* monoclinic hafnium oxide, Ir_Hf, total magnetic moment 0 μB for q = +1 and 1 μB for q = 0: DFT (r2SCAN) (remark: the spin is unsure; a lower electronic state was found; the host also self-traps holes; such barriers missed their lab check, and real ones can be far lower) classical barrier for hole capture at charge state 0 (configuration-coordinate diagram) 0.00 eV, Marcus barrier for hole capture in charge state 0 0.00 eV